Computed values

molybdenum(IV) telluride (space group P-6m2, no. 187) by hybrid DFT (HSE06) => theoretical band-gap energy 1.44 eV [measured: MoTe2 (P63/mmc): band gap 1.04 eV (unstrained, layered flake in photodetector)]
platinum monosilicide (space group I4/mcm, no. 140) by r2SCAN+SOC => theoretical band-gap energy 0.00 eV [measured: PtSi (B31, Pnma): band gap 0 eV (a metal, no gap)]
MnPd2O6 (space group P-31m) by HSE12 => theoretical band-gap energy 3.13 eV
Ca2CdSb2 (space group Pnma, no. 62) by HSE03 => theoretical band-gap energy 0.77 eV